[r2SCAN ΔSCF on r2SCAN+rVV10 geometries] amorphous HfO2 surface at a coverage of 6.7 F atoms per nm², surface Hf atom (bonded to 3 O and 4 F, and to O of the adsorbate; 2.7 Å below the adsorbate-free surface's top heavy atom) beside intact adsorbed N2O, adsorbate coverage of 0.84 per nm² (remark: its lab check passed, but had no case like this; one small patch, and a learned potential made the glass; the surface is metastable, as it has a lower form; less sure for a transition metal in a compound): ΔBE(Hf 4f7/2) vs. the substrate peak = 0.94 eV, Hf 4f7/2 BE shift from the substrate line (initial-state part only) = 0.75 eV, screening component of the substrate-referenced hafnium 4f7/2 binding-energy shift = 0.19 eV